First-principles data

GGA-PBEsol gives Fe7Zr6 (R-3m, #166) (remark: without LO-TO splitting) a highest Γ-point phonon frequency of 287 1/cm. rVV10 predicts that O substituting for S (O_S) (site 2 of 5) in Hf4S5Se2Te (Cm, #8) (1 in every 20 substituted) (remark: doubtful: the average over energy may be far from the value at the Fermi level itself, and can even change the other way) has an electronic DOS in a window of about ±0.4 eV centered on the Fermi energy of 0.179 states/eV per atom. GGA-PBEsol predicts that a (10-10)-oriented slab of NbTa2P3 (thickness ≈ 10 Å, indexed as {11-20} in the underlying hexagonal cell, Mo substituted for the outermost Ta) has an average nearest-neighbor distance of 2.453 Å, a vertical distance between the top and bottom atoms of 8.213 Å and a nearest-neighbour separation between a substitutional atom and the host film of 2.373 Å. WC gives CoMnS3 (P21/m) a calculated electronic band gap of 0.00 eV. AM05 predicts that a neutral Ir vacancy defect (Vac_Ir) in IrKS2 (R-3m, #166) (supercell of 28 atoms) (remark: doubtful: the moment doesn't fit the electron count, so bands are partly filled on this k-mesh) has a total spin magnetic moment of the cell of 0.846 μ_B and a maximum atom-resolved spin moment of 0.057 μ_B. r²SCAN gives Cd substituting for Ag (Cd_Ag) (site 1 of 2) in Ag2TeS3 (Cc, #9) (1 in every 12 substituted) a length of lattice vector a of 6.818 Å, a b-axis length of 11.66 Å, a c-axis length of 7.899 Å, an average bond length at the dopant site (4 nearest neighbors) of 2.600 Å and a volume change per atom of -0.691 %. vdW-DF3-opt2 predicts that the Hg2CdS3 (100) surface (Imm2, #44) (12.4 Å thick layer) has an E_vac − E_VBM of 5.84 eV. r²SCAN gives AuNi2La2 (Cmmm, #65) a length of lattice vector a of 3.970 Å, a b-axis length of 13.94 Å, a c-axis length of 3.875 Å, a theoretical density of 9.174 g/cm3, an average nearest-neighbor distance of 2.706 Å and a shortest interatomic distance of 2.452 Å. PET-OMAD-S (machine-learned potential) predicts that Ba6S5 (C2/m) has a formation energy per atom of -1.88 eV atom⁻¹. r²SCAN+rVV10 predicts that the PtRuBaO6 (11-20) surface (P312, #149) (10.5 Å thick layer) has an electron affinity χ of 5.34 eV. BEEF-vdW gives the Cu7Ag2 (11-20) surface (P-31m, #162) (6.8 Å thick layer) (remark: doubtful: it includes the strain energy of another functional's geometry) an E_surf of 1.14 J/m². HISS gives the Cs3ClBr2 (10-10) surface (P-3m1, #164) (13.0 Å thick layer) an electron affinity χ of 1.48 eV.